Simulation summary

Compound, Space group, Method, Remark, Result
CsRb2I3, P-3m1, HSE06 hybrid DFT, -, crystal density 3.493 g/cm³; ⟨dNN⟩ 3.764 angstrom; lattice parameter a 5.352 angstrom; c 13.12 angstrom; mean I-site bond distance (CN = 6) 3.786 angstrom
Mg3ZnNi2In3, P-62m, r2SCAN meta-GGA, -, crystal density 6.367 g/cm³; ⟨dNN⟩ 2.735 angstrom; mean Zn-site bond distance (CN = 11) 2.832 angstrom
HfTiNbGa, P4mm, r2SCAN meta-GGA, -, crystal density 9.037 g/cm³; ⟨dNN⟩ 2.823 angstrom; lattice parameter a 3.365 angstrom; c 6.311 angstrom; mean Ga-site bond distance (CN = 14) 3.043 angstrom
Ag1 Ga1 Ge1 O4, I-4, r2SCAN meta-GGA, -, crystal density 5.056 g/cm³; ⟨dNN⟩ 1.855 angstrom; lattice parameter a 5.148 angstrom; c 7.788 angstrom; mean Ga-site bond distance (CN = 4) 1.838 angstrom
Al2 Cu2 Ni1 Pt1, P4mm, r2SCAN meta-GGA, -, crystal density 9.440 g/cm³; ⟨dNN⟩ 2.496 angstrom; lattice parameter a 3.013 angstrom; c 8.427 angstrom; first-shell ⟨d⟩ at the Cu site 2.658 angstrom
Ge3 Si1 Ta4 Zr4, I4mm, r2SCAN meta-GGA, -, crystal density 9.965 g/cm³; ⟨dNN⟩ 2.760 angstrom; lattice parameter a 5.441 angstrom; c 15.02 angstrom; mean interatomic distance between germanium and its 9 nearest neighbouring atoms 2.795 angstrom; mean interatomic distance between silicon and its 9 nearest neighbouring atoms 2.779 angstrom
Cs2AlH5, P4/mmm, HSE06 hybrid DFT, -, crystal density 3.117 g/cm³; ⟨dNN⟩ 2.080 angstrom; lattice parameter a 6.396 angstrom; c 3.879 angstrom; first-shell ⟨d⟩ at the H site 1.800 angstrom
Au2 Br3 I1 K6, C2, r2SCAN meta-GGA, -, crystal density 3.633 g/cm³; ⟨dNN⟩ 3.305 angstrom; lattice parameter a 8.226 angstrom; lattice parameter b 14.29 angstrom; c 8.218 angstrom; interaxial angle β in the conventional cell 109.6 degrees
Al2 As4 Mg1 Sn1, I-42m, HSE06 hybrid DFT, -, crystal density 4.104 g/cm³; ⟨dNN⟩ 2.508 angstrom; lattice parameter a 5.858 angstrom; c 11.71 angstrom; mean interatomic distance between aluminum and its 4 nearest neighbouring atoms 2.479 angstrom
Ba1 Ca1 Mg2, P4/mmm, GGA-PBEsol, -, crystal density 2.724 g/cm³; ⟨dNN⟩ 3.552 angstrom; lattice parameter a 5.891 angstrom; c 3.971 angstrom; mean Ca-site bond distance (CN = 8) 3.552 angstrom
Mn1 O6 Sr2 Te1, Fm-3m, HSE06 hybrid DFT, not the ground state, crystal density 5.788 g/cm³; ⟨dNN⟩ 2.117 angstrom; lattice parameter a 8.045 angstrom; mean interatomic distance between strontium and its 12 nearest neighbouring atoms 2.846 angstrom
Al4 Ni1 Sn1, P4/mmm, r2SCAN meta-GGA, -, crystal density 4.295 g/cm³; ⟨dNN⟩ 2.506 angstrom; lattice parameter a 4.083 angstrom; c 6.617 angstrom; mean Sn-site bond distance (CN = 8) 2.838 angstrom